Calculated properties

When a single Zr adatom on bare θ-TaN(0001), ending in Ta is calculated with RPBE (remark: the same calculation in r2SCAN+rVV10 missed its lab check on metal adatoms), the E_b of the adatom relative to the free atom (negative = bound) is -5.698 eV. We ran r²SCAN+rVV10 on Ti/W(110) (single adatom, 1.5% biaxial tensile strain) (remark: this method missed its lab check on metal adatoms) and found that its E_b of the adatom relative to the free atom (negative = bound) is -5.260 eV.